Ca₂Mg₂Pd (I4/mmm, No. 139) by r²SCAN => density 3.08 g/cc, decomposition energy (negative if stable) 98 meV per atom, cohesive energy per atom 2.64 eV per atom, electronic DOS g(EF) 0.51 per eV per atom
titanium monohydride (TiH) (P6₃/mmc, No. 194) by r²SCAN => density 4.38 g/cc, cohesive energy per atom 3.82 eV per atom, electronic DOS g(EF) 0.842 per eV per atom
ScRu2Si2 (I4/mmm) by r²SCAN+rVV10 => density 6.47 g/cc, cohesive energy per atom 6.29 eV per atom, electronic DOS g(EF) 0.48 per eV per atom
monoclinic digallium triselenide by optB86b-vdW => density 5.00 g/cc, decomposition energy (negative if stable) -20 meV per atom
ordered Ba₀.₂₅Ca₀.₇₅ZrO₃ (R3, No. 146) by r²SCAN => density 5.02 g/cc, decomposition energy (negative if stable) 13 meV per atom, cohesive energy per atom 6.84 eV per atom
LiTlBeCl₆ (P1, No. 1) by r²SCAN+rVV10 => density 3.66 g/cc, decomposition energy (negative if stable) 59 meV per atom, cohesive energy per atom 3.15 eV per atom
CaPd₂Al₃ (P6/mmm, No. 191) by r²SCAN+rVV10 => density 5.21 g/cc, decomposition energy (negative if stable) 49 meV per atom, cohesive energy per atom 4.47 eV per atom, electronic DOS g(EF) 0.51 per eV per atom
Ti₃PtN (P4/mbm, No. 127) by r²SCAN+rVV10 => density 8.68 g/cc, decomposition energy (negative if stable) 11 meV per atom, cohesive energy per atom 6.51 eV per atom, electronic DOS g(EF) 0.51 per eV per atom
Li₃IrPd₂ (P3̄m1, No. 164) by r²SCAN => density 8.72 g/cc, electronic DOS g(EF) 0.46 per eV per atom
AgCd (Pm-3m) by r²SCAN => density 9.77 g/cc, decomposition energy (negative if stable) -8 meV per atom, electronic DOS g(EF) 0.24 per eV per atom
LuZrO₃Cl (P4/nmm, No. 129) by optB86b-vdW => density 6.93 g/cc, decomposition energy (negative if stable) 61 meV per atom
VNiP (P6̄2m, No. 189) by r²SCAN => density 6.67 g/cc, decomposition energy (negative if stable) 19 meV per atom, electronic DOS g(EF) 0.48 per eV per atom